DFT results

LDA predicts that AgInSnS4 (space group I-4) has a heat of formation of -0.47 eV/atom.

BEEF-vdW predicts that cubic SrCaAuSb (space group F-43m) has a heat of formation of -0.94 eV/atom.

HSE06 predicts that PbSn5Se6 (space group C2/m) has a heat of formation of -0.43 eV/atom.

SevenNet-l3i5 (machine-learned potential) gives tetragonal Zr4PdHg (space group P4/mmm) a heat of formation of -0.33 eV/atom.

PET-OMAD-S (machine-learned potential) gives orthorhombic Li3Lu2ScPt3Pb3 (space group Imm2) a heat of formation of -0.70 eV/atom.

mBEEF gives rhombohedral KRhSe2 (space group R3m) a heat of formation of -0.82 eV/atom.

AM05 predicts that In7As2Sb5 (space group R3m) (remark: doubtful: it includes the strain energy of another functional's geometry) has a heat of formation of -0.11 eV/atom.

PBEsol predicts that hexagonal MgNb2B6 (space group P6/mmm) has a heat of formation of -0.63 eV/atom.